Computed values

r2SCAN+rVV10 run on cubic ZrN (100)/B1 MgO (100) junction (remark: this method failed a lab check: work of separation) finished: ideal work of separation (W_sep) = 0.698 J m-2
r2SCAN+rVV10 run on cubic CaF2 (110)/orthorhombic CaBr2 (110) junction, lattice match 2 finished: ideal work of separation (W_sep) = 0.593 J m-2, shortest distance across the interface = 2.13 Å, interface dipole Δ = -2.46 eV
r2SCAN+rVV10 run on cubic KBr (110)/cubic CsPbCl3 (110) junction finished: ideal work of separation (W_sep) = 0.332 J m-2, shortest distance across the interface = 3.05 Å, interface dipole Δ = -0.541 eV
r2SCAN+rVV10 run on monoclinic Ga2O3 (100)/cubic CsPbBr3 (100) junction finished: ideal work of separation (W_sep) = 0.464 J m-2, shortest distance across the interface = 2.91 Å, interface dipole Δ = 0.338 eV
r2SCAN+rVV10 run on Pca21 ZrO2(100) on Fd-3m C(100) finished: ideal work of separation (W_sep) = 2.86 J m-2, shortest distance across the interface = 1.42 Å, interface dipole Δ = -1.51 eV
r2SCAN+rVV10 run on face-centered cubic Ag (111)/hexagonal ZnO (11-20) junction (remark: this method failed a lab check: work of separation) finished: ideal work of separation (W_sep) = 1.10 J m-2
r2SCAN+rVV10 run on cubic BaS (100)/hexagonal LaBr3 (11-20) junction finished: ideal work of separation (W_sep) = 0.193 J m-2, shortest distance across the interface = 3.41 Å, interface dipole Δ = -0.139 eV
r2SCAN+rVV10 run on rhombohedral Ti8C5 (0001)/hexagonal AlN (0001)B junction, lattice match 3 (remark: this method failed a lab check: work of separation) finished: ideal work of separation (W_sep) = 6.48 J m-2
r2SCAN+rVV10 run on orthorhombic TaNi3 (100)/orthorhombic GeSe (100) junction (remark: this method failed a lab check: work of separation) finished: ideal work of separation (W_sep) = 1.95 J m-2
r2SCAN+rVV10 run on Be (0001) on BeO (10−10) (remark: this method failed a lab check: a work of adhesion's change between two substrates) finished: separation work = 0.440 J m-2, adhesion energy W_ad (capped at twice the metal's surface energy) = 0.440 J m-2, contact angle θ = 141 degrees
r2SCAN+rVV10 run on trigonal MgCl2 (0001)/orthorhombic ThS2 (001) junction finished: ideal work of separation (W_sep) = 0.214 J m-2, shortest distance across the interface = 3.22 Å, interface dipole Δ = -0.399 eV
r2SCAN+rVV10 run on cubic FeNi3 (100)/cubic Si (100) junction (remark: this method failed a lab check: work of separation) finished: ideal work of separation (W_sep) = 3.40 J m-2
r2SCAN+rVV10 run on body-centered cubic V (100)/cubic VN (100) junction finished: ideal work of separation (W_sep) = 5.24 J m-2, shortest distance across the interface = 1.89 Å, contact potential difference Φ(film) − Φ(substrate) = 0.303 eV
r2SCAN+rVV10 run on cubic PbS (100)/rhombohedral RbDyO2 (0001) junction finished: ideal work of separation (W_sep) = 0.262 J m-2, shortest distance across the interface = 3.63 Å, interface dipole Δ = 1.71 eV
r2SCAN+rVV10 run on cubic NaCl (100)/cubic GaAs (100) junction finished: ideal work of separation (W_sep) = 0.407 J m-2, shortest distance across the interface = 2.99 Å, interface dipole Δ = -0.837 eV
r2SCAN+rVV10 run on trigonal MgI2 (0001)/cubic Ge (111) junction finished: ideal work of separation (W_sep) = 0.404 J m-2, shortest distance across the interface = 3.78 Å, interface dipole Δ = -0.437 eV
r2SCAN+rVV10 run on face-centered cubic Rh (100)/orthorhombic TiSi (001) junction finished: ideal work of separation (W_sep) = 4.57 J m-2, shortest distance across the interface = 2.26 Å, contact potential difference Φ(film) − Φ(substrate) = 1.21 eV
r2SCAN+rVV10 run on SiO2 (001) (P41212)/tetragonal ZnP2 (001) junction finished: ideal work of separation (W_sep) = 1.72 J m-2, shortest distance across the interface = 1.95 Å, interface dipole Δ = 2.08 eV
r2SCAN+rVV10 run on cubic LiCl (100)/orthorhombic GeF2 (100) junction finished: ideal work of separation (W_sep) = 0.222 J m-2, shortest distance across the interface = 1.93 Å, interface dipole Δ = 0.370 eV
r2SCAN+rVV10 run on trigonal Sc2C (01-11)/stannite-type Ag2ZnSnS4 (103) junction (remark: this method failed a lab check: work of separation) finished: ideal work of separation (W_sep) = 2.48 J m-2
r2SCAN+rVV10 run on Fm-3m TiN(100) on P4/mmm FePt(001) finished: ideal work of separation (W_sep) = 2.58 J m-2, shortest distance across the interface = 1.94 Å, contact potential difference Φ(film) − Φ(substrate) = -1.70 eV
r2SCAN+rVV10 run on trigonal MgO2H2 (0001)/trigonal SrMg2Sb2 (0001) junction, lattice match 2 finished: ideal work of separation (W_sep) = 0.517 J m-2, shortest distance across the interface = 2.18 Å, interface dipole Δ = -3.09 eV
r2SCAN+rVV10 run on cubic GaSb (110)/cubic PbSe (110) junction, lattice match 3 finished: ideal work of separation (W_sep) = 0.574 J m-2, shortest distance across the interface = 2.50 Å, interface dipole Δ = 0.427 eV
r2SCAN+rVV10 run on Fm-3m Ag(110) on Fd-3m MgAl2O4(110) (remark: this method failed a lab check: work of separation) finished: ideal work of separation (W_sep) = 0.864 J m-2